compound	case	method	remark	result
single W adatom at a square-microfacet (A-type) step on the Ru(0001) surface	-	transition-state theory on RPBE with PBEsol's prefactor	the same calculation in r2SCAN+rVV10 missed its lab check on barriers; the adatom is metastable, as it's lower once it enters or rearranges the surface; the prefactor is assumed, and may be tenfold off	step-edge exchange rate per path for adatom descent at 25 °C 1.3e+06 s⁻¹; step-edge exchange rate per path for adatom descent at 100 °C 2.3e+07 s⁻¹; step-edge exchange rate per path for adatom descent at 250 °C 6.3e+08 s⁻¹; step-edge exchange rate per path for adatom descent at 400 °C 4e+09 s⁻¹
wurtzite-type CoO(0001) surface with a bridging OH coverage of 5.7 nm⁻² (model of the native oxide of Co)	reaction O-H* + HfCp(OMe)3 → O-Hf(C5H5)(OMe)2* + MeOH (HfCp(OMe)3 = (cyclopentadienyl)trimethoxohafnium), 1.40 nm² cell, gas at 10 Pa	transition-state theory on HSE06-D3(BJ)//r²SCAN+rVV10	r2SCAN+rVV10 missed its lab check on sticking probabilities; includes a rearrangement of the surface	common logarithm of the net per-site reaction rate in s⁻¹ at 150 °C, competition from other reactions ignored 4.1; common logarithm of the net per-site reaction rate in s⁻¹ at 250 °C, competition from other reactions ignored 4.1; common logarithm of the net per-site reaction rate in s⁻¹ at 350 °C, competition from other reactions ignored 4.1; common logarithm of the net per-site reaction rate in s⁻¹ at 450 °C, competition from other reactions ignored 4.0
gaseous GeH2(vinyl)	name: dihydrido(vinyl)germanium	binary-encounter-Bethe (BEB) theory on Hartree-Fock orbitals with an ωB97M-V threshold	not checked against measurements	peak value of the total electron ionisation cross-section Q_ion 9.23 Å²; energy of the electron-impact ionisation cross-section maximum 64 eV
surface reaction SiFI2(a) → SiI2(a) + F(a) on the Si termination of hexagonal MoSi2(10-11)	-	r²SCAN+rVV10//rev-vdW-DF2	not checked against measurements; an adsorbate has partly split; the surface itself rearranges	reaction energy E_rxn, non-interacting separate adsorbates -0.31 eV
entrance-channel complex of the gas-phase SiH2Cl2 + N2H4 → SiHCl2NHNH2 + H2 protolysis	singlet	PW6B95-D3(BJ)//ωB97X-D3(BJ)	not checked against measurements	H_rel (298 K, separated reactants as zero) -24.4 kJ/mol
the gas-phase dissociative ionization e⁻ + Ta(NEt2)2 → Ta(NEt2) + NEt2⁺ (rearranged) + 2 e⁻	-	ωB97M-V//ωB97X-D3(BJ)	not checked against measurements	thermodynamic threshold (T = 0 K) 9.02 eV
V_O defect in amorphous In-Ga-Zn oxide, In/Ga/Zn = 1/2/1	Fermi level at the conduction band minimum, against ½O2	HSE06 (relaxed in HSE06)	a learned potential made the glass; not checked against measurements	standard deviation across samples of the minimum formation energy plus long-range diffusion barrier, charge +2 0.32 eV
interstitial H at the coincidence interface of Al3Sc(111) with Ti-terminated TiN(111)	most stable site, one solute atom per 0.87 nm², matched at 1:4 surface cells, rotated by 0°, TiN strained by -3.4% and -3.4%	r2SCAN	an idealized interface, with no sites tried inside the TiN	distance between the hydrogen solute and its closest titanium neighbor 1.85 Å; distance between the hydrogen solute and its closest scandium neighbor 1.86 Å; distance between the hydrogen solute and its closest nitrogen neighbor 2.54 Å; net Bader charge of the H solute -0.77 e; V_Voronoi of the H solute 9.6 Å3
bare Mo(110)	reaction [C3H5O]* + MoCl5 → Cl* + [C3H5O]MoCl4* at a full inhibitor layer of acetone (bound by acetone → C3H5O* + ½ H2; 4.6 per nm²), 1.54 nm² cell	optB88-vdW//r²SCAN+rVV10	not checked against measurements	ΔE, separated reactants → adsorbed products -1.58 eV
amorphous Si3N4 with 4.3 NH2 and 4.3 NH per nm²	B atom (bonded to 3 Cl, and to N of the surface) of intact adsorbed BCl3, coverage 0.86 per nm²	r²SCAN ΔSCF on r²SCAN+rVV10 geometries	not checked against measurements; one small patch, and a learned potential made the glass; the surface is metastable, as it has a lower form	B 1s binding energy shift relative to B bonded to 3 Cl in gas-phase BCl3 -3.65 eV; initial-state B 1s chemical shift referenced to B bonded to 3 Cl atoms in the free BCl3 molecule -2.23 eV; final-state component ΔE_final of the B 1s shift from B bonded to 3 Cl in BCl3 gas -1.42 eV
amorphous SiO2 with one OH group to six Si (modelled as Si36O75H6)	reaction Si-O + H2 → Si-H + H-O of one molecule with one Si-O bond, at one 1.62 Å bond picked as typical, with the attacked Si bonded to 4 O, and the leaving O to 2 Si at an angle of 131° to the bond	PBE0-D3(BJ) on r²SCAN+rVV10 geometries	the glass is a bond-switching model	calculated supercell bandgap at the Γ point prior to insertion of the molecule 8.18 eV; calculated supercell band gap at Γ with the unreacted molecule nearby 8.14 eV; calculated zone-center band gap of the transition-state supercell 7.25 eV; calculated zone-center band gap of the reacted supercell 7.80 eV
In-Zn-O in the amorphous phase (In:Zn at. ratio 1:5)	In atom (with a share of the trapped electrons; neighbours O at 2.20, 2.20, 2.25 and 2.46 Å; nearest metal Zn at 2.85 Å; 3.07 Å from the defect) at interstitial H (charge -1; as a hydroxyl; nearest metals Zn at 2.3 Å, Zn at 2.4 Å, Zn at 2.4 Å, Zn at 2.5 Å and In at 2.8 Å)	r2SCAN	not checked against measurements; a learned potential made the glass; it may ionize in a larger cell; metals trap two of the electrons, and in HSE06 such forms are almost never as stable as charge +1; without the cell's charged background, about 0.2 eV higher per unit of positive charge; with the core hole its sign may differ	ΔE_B(In 1s, initial state) with respect to the pristine-film In average 0.36 eV; In 1s BE shift (initial state only, same atom, defective minus pristine) -0.02 eV
dissociative attachment of a free electron to MoSCl2 (gas phase, products MoSCl⁻ and Cl)	-	PBE0-D3(BJ)//ωB97X-D3(BJ)	not checked against measurements	thermodynamic threshold (T = 0 K) 2.10 eV
sinoite (Si2ON2)	C on the N site	DD-RSH-CAM	-	C–Si nearest-neighbour bond length for charge +1 1.87 Å; off-center distance of the C dopant, charge state +1 0.04 Å; C–Si nearest-neighbour bond length for charge 0 1.81 Å; off-center distance of the C dopant, charge state 0 0.05 Å; C–Si nearest-neighbour bond length for charge -1 1.74 Å; off-center distance of the C dopant, charge state -1 0.15 Å
amorphous InGaZnO_x (In/Ga/Zn molar ratio 1/1/4)	O atom (neighbours Zn at 1.84 Å (which has 3 O), Zn at 1.94 Å (4 O), Zn at 1.95 Å (4 O); 2.95 Å from the defect) at an O vacancy (charge +1; the missing O was bonded to 1 Ga and 3 Zn; nearest metals Ga at 1.7 Å, Zn at 1.7 Å, Zn at 2.2 Å, Zn at 2.6 Å and Zn at 2.9 Å)	r2SCAN	a learned potential made the glass; this form is never the stable one in HSE06	s-projected atomic spin population (PAW sphere) 0.003 electrons; α minus β p-electron population in the atom's PAW sphere 0.075 electrons
bare tungsten(110)	reaction [C6H13S]* + HfCl4 → Cl* + [C6H13S]HfCl3 at a full inhibitor layer of hexanethiol (bound by HexSH → C6H13S* + ½ H2; 6.1 per nm²), 1.48 nm² cell	r²SCAN+rVV10	not checked against measurements	ΔE_r for non-interacting reactants going to non-interacting products 2.51 eV